Calculations on the Co<sub>Cu</sub> defect in Cu<sub>2</sub>ZnSnSe<sub>2</sub>Te<sub>2</sub> (Fmm2, #42) (1 in 8) with HSE03 yield a total spin moment m<sub>s</sub> of the cell of 2.093 μ_B and a largest on-site spin moment of 1.975 μ_B. Calculations on a vanadium atom occupying a Ti lattice site in Gd<sub>2</sub>Ti<sub>2</sub>O<sub>7</sub> (Fd-3m, #227) (1 in 8) with r2SCAN meta-GGA yield a total spin moment m<sub>s</sub> of the cell of 57 μ_B and a largest on-site spin moment of 6.896 μ_B. With GGA-PBEsol, we obtain for the V<sub>Cl</sub><sup>0</sup> defect in a sheet of ZrBrCl (36-atom cell) a total spin moment m<sub>s</sub> of the cell of 1 μ_B and a largest on-site spin moment of 0.190 μ_B. Calculations on Sb substituting for Be in wurtzite BeO (P63mc) (1 in 24) with LAK yield a total spin moment m<sub>s</sub> of the cell of 1 μ_B and a largest on-site spin moment of 0.302 μ_B. Calculations on the P<sub>Co</sub><sup>0</sup> defect in BaCo<sub>2</sub>P<sub>2</sub>O<sub>8</sub> (R-3, #148) (52-atom cell) with r²SCAN+rVV10 yield a total spin moment m<sub>s</sub> of the cell of 20 μ_B and a largest on-site spin moment of 2.577 μ_B. With r2SCAN meta-GGA, we obtain for N substituting for O (site 1 of 3) in SrAl2O4 (Ama2) (3.12% N) a total spin moment m<sub>s</sub> of the cell of 1 μ_B and a largest on-site spin moment of 0.611 μ_B. Calculations on the Na<sub>Mo</sub> defect (6-fold site) in beta′-MoO<sub>3</sub> (1 in 8) with GGA-PBEsol (remark: doubtful) yield a total spin moment m<sub>s</sub> of the cell of 1 μ_B and a largest on-site spin moment of 1.058 μ_B. Calculations on the V<sub>Se</sub><sup>0</sup> defect (site 8 of 8) in ZrTiSn<sub>2</sub>Se<sub>8</sub> (P3m1, #156) (48-atom cell) with r²SCAN+D3(BJ)-ATM (remark: doubtful: the moment doesn't fit the electron count, so bands are partly filled on this k-mesh) yield a total spin moment m<sub>s</sub> of the cell of 1.373 μ_B and a largest on-site spin moment of 0.198 μ_B. Calculations on Bi substituting for S in Cd3STe2 (P3m1) (1 in 4) with MS1 (remark: doubtful: the moment doesn't fit the electron count, so bands are partly filled on this k-mesh) yield a total spin moment m<sub>s</sub> of the cell of 0.798 μ_B and a largest on-site spin moment of 0.188 μ_B. With DFT-LDA, we obtain for the Ir<sub>Be</sub> defect in zinc-blende BeSe (F-43m, #216) (1 in 27) (remark: doubtful) a total spin moment m<sub>s</sub> of the cell of 0.000 μ_B and a largest on-site spin moment of 0.001 μ_B. Calculations on the V<sub>N</sub><sup>0</sup> defect in CsCdN<sub>3</sub>O<sub>6</sub> (R3, #146) (33-atom cell) with DFT-LDA yield a total spin moment m<sub>s</sub> of the cell of 1 μ_B and a largest on-site spin moment of 0.529 μ_B. Calculations on the Co<sub>Ge</sub> defect in stannite-type Cu<sub>2</sub>HgGeS<sub>4</sub> (1 in 5) with r2SCAN meta-GGA yield a total spin moment m<sub>s</sub> of the cell of 1 μ_B and a largest on-site spin moment of 1.943 μ_B. With HSE06 hybrid DFT, we obtain for a vanadium atom occupying a Sn lattice site in PdSnF<sub>6</sub> (R-3, #148) (1 in 4) (remark: doubtful: the cells may be in different spin or electronic states, so their differences needn't come from the stated change) a total spin moment m<sub>s</sub> of the cell of 3 μ_B. Calculations on the V<sub>Sc</sub><sup>0</sup> defect in Y<sub>2</sub>Sc<sub>2</sub>In<sub>3</sub>N<sub>7</sub> (C2/m, #12) (42-atom cell) with SOGGA11 (remark: doubtful: the moment doesn't fit the electron count, so bands are partly filled on this k-mesh) yield a total spin moment m<sub>s</sub> of the cell of 1.658 μ_B and a largest on-site spin moment of 0.195 μ_B. Calculations on Mn substituting for Zn (site 1 of 2) in Cd2Zn3O5 (R-3m) (1 in 12) with r2SCAN meta-GGA (remark: doubtful: the moment doesn't fit the electron count, so bands are partly filled on this k-mesh) yield a total spin moment m<sub>s</sub> of the cell of 4.834 μ_B and a largest on-site spin moment of 4.258 μ_B. Calculations on the V<sub>Cl</sub><sup>0</sup> defect in Ca<sub>2</sub>NCl (P6<sub>3</sub>/mmc, #194) (32-atom cell) with r²SCAN+D4 yield a total spin moment m<sub>s</sub> of the cell of 1 μ_B and a largest on-site spin moment of 0.017 μ_B.